## Ti5Zn3 (Cmmm)
TM results
calculated bandgap energy: 0.00 eV

## Ti2CoNiSi2 (R3m), +1% biaxial strain in the (0001) plane
r2SCAN results
remark: doubtful: the average over energy may be far from the value at the Fermi level itself, and can even change the other way
density of states within about 0.2 eV of the Fermi energy: 0.624 states/eV per atom

## V3C (Cmcm)
PBEsol results
formation energy per atom: -0.38 eV/atom

## MgPt4Zn3 (I4/mmm), +2.4% biaxial strain in the (100) plane, other dimensions held
r2SCAN results
mean nearest-neighbour (NN) spacing: 2.694 Å
shortest Zn nearest-neighbour distance: 2.677 Å
longest Zn–neighbour distance in the first coordination sphere: 2.910 Å

## Pb4MgS3Se2 (I4mm)
SevenNet-0 (machine-learned potential) results
volume per atom: 26.8 Å3/atom

## ε-tantalum mononitride (P-62m)
mBEEF results
calculated bandgap energy: 0.00 eV
experimental value: band gap = 0 eV (ε, hexagonal, a metal, no gap)

## TCNE (C6N4) (P21/c)
PET-OMat-S+D3(BJ) (machine-learned potential) results
polycrystalline shear modulus in the Voigt-Reuss-Hill approximation: 7.36 GPa
Young's modulus (Voigt–Reuss–Hill average): 16.47 GPa
Hill-averaged Poisson ratio: 0.120

## La3TeO3 (R-3)
SevenNet-l3i5 (machine-learned potential) results
bulk modulus: 61 GPa

## TeOI2 (P21/c), at 1 GPa
rev-vdW-DF2 results
average electron effective mass: 0.89 m_e

## CuGaS2 (F-43m)
r2SCAN results
formation energy per atom: -0.61 eV/atom

## Zr2Ti2Zn (Cmmm), on the lattice of Zr2Ti2Ag
r2SCAN results
mean nearest-neighbour (NN) spacing: 2.948 Å
average of the 12 shortest interatomic distances from the Zn site: 2.946 Å

## In3GaAsSb3 (R3m), +1.6% biaxial strain in the (10-10) plane
r2SCAN results
strain energy Es: 4.437 meV atom⁻¹
mean in-plane normal stress in the tension-positive convention: 1.436 GPa

## TiPdGe (Pnma)
LAK results
remark: doubtful: the average over energy may be far from the value at the Fermi level itself, and can even change the other way
density of states within about 0.4 eV of the Fermi energy: 0.394 states/eV per atom

## V2CrS4Se2 (P3m1), +1.5% biaxial strain in the (0001) plane
HSE06 results
remark: doubtful: the run may have ended in a false, metastable or unconverged electronic or spin state
net magnetization: 0.22 Bohr magnetons per atom

## BaLaS2H (P4/nmm), on the lattice of BaLaS2F
PBEsol results
calculated bandgap energy: 0.00 eV

## Ni5S5O3 (Cm)
r2SCAN results
density of states within about 0.4 eV of the Fermi energy: 0.553 states/eV per atom

## LaYSbBi (R3m)
HSE06 results
lowest zone-centre optic mode frequency (negative when imaginary): 92.93 cm^-1

## Zr2PtSi2 (Immm)
PBEsol results
density of states within about 0.2 eV of the Fermi energy: 0.557 states/eV per atom
polycrystalline shear modulus in the Voigt-Reuss-Hill approximation: 104.1 GPa
Young's modulus (Voigt–Reuss–Hill average): 261.2 GPa
Hill-averaged Poisson ratio: 0.255
polycrystalline P-wave velocity: 6.045 km/s
transverse elastic wave velocity in the polycrystal: 3.466 km/s

## As3Al5N7P (P3m1)
PBEsol results
volume per atom: 13.9 Å3/atom

## HfZr4Hg (P4/mmm)
rMS-RPBEl results
density of states within about 0.2 eV of the Fermi energy: 1.134 states/eV per atom

## As5P3 (P1), P1 order with 75% unlike pairs
rVV10 results
volume per atom: 23.1 Å3/atom

## Sn2ZrS3Te3 (P3m1), +1.6% uniaxial strain along [11-20]
mTASK results
calculated bandgap energy: 0.00 eV

## MgLu3Rh3Cu2 (Amm2), -1.6% biaxial strain in the (001) plane
PET-OMat-S (machine-learned potential) results
volume per atom: 17.9 Å3/atom

## Co2Pd2Cu (I4mm)
r2SCAN+SOC results
net magnetization: 0.81 Bohr magnetons per atom